DFT results

2×1-reconstructed Si(001) with rebonded SB steps, otherwise H-terminated, reaction GaCl3(g) → GaCl2* + Cl* (dissociative adsorption) at the two atoms of the upper terrace's last dimer (bare Si and bare Si), cell cross-section 4.73 nm² parallel to the surface / HSE06-D3(BJ)//r²SCAN+rVV10 (remark: not checked against measurements) / adsorption energy before reaction (negative if bound) -1.78 eV / reaction energy (from the separated reactants to the product) -2.87 eV
α-cristobalite SiO₂(101) surface with 4.9 single silanols/nm², etch step (*O)3SiBr + HF(g) → (*O)2SiBrF + *OH (HF breaking the Si-O back bond), computational cell spanning 1.63 nm² in the surface plane / HSE06-D3(BJ)//r²SCAN+rVV10 with a ωB97M-V cluster correction (remark: not checked against measurements) / adsorption energy before reaction (negative if bound) -0.58 eV / reaction energy (from the separated reactants to the product) 0.75 eV